With ωB97M-V//ωB97X-D3(BJ), we obtain for the gas-phase dissociative electron attachment e⁻ + MgCp(SMe) → Mg(SMe) + Cp⁻ (remark: not checked against measurements) a thermochemical threshold energy at 0 K of 1.83 eV. With r2SCAN-D4//ωB97X-D3(BJ), we obtain for the formation of F⁻ and neutral AlF2(py) by DEA to AlF3(py) in the gas phase (py: pyridine) (remark: not checked against measurements) a thermochemical threshold energy at 0 K of 3.69 eV. With ωB97M-V//ωB97X-D3(BJ), we obtain for the gas-phase dissociative ionization e⁻ + PCl2(OSiMe3) → PCl(OSiMe3)⁺ + Cl + 2 e⁻ (remark: not checked against measurements) a thermochemical threshold energy at 0 K of 10.57 eV. Calculations on the gas-phase dissociative ionization e⁻ + TaCl4I → TaCl3I⁺ + Cl + 2 e⁻ with CCSD(T)//ωB97X-D3(BJ) (remark: not checked against measurements) yield a thermochemical threshold energy at 0 K of 10.51 eV.